First-principles data

crystal  system  method  remark  greatest depth of the Xe (below the host's highest atom, negative above it) [Å]  closest approach of the projectile to any Pt atom [Å]  greatest recoil energy of any of the slab's Pt atoms [eV]
adsorbate-free Pt(111)  one impact of a neutral 14.3 eV Xe atom, incident at 45° from the normal, on a line that passes 1.59 Å from Pt at the top and 1.69 Å from Pt at the top, slab at 0 K  r2SCAN molecular dynamics  one trajectory, not a mean  -1.58  2.09  2.39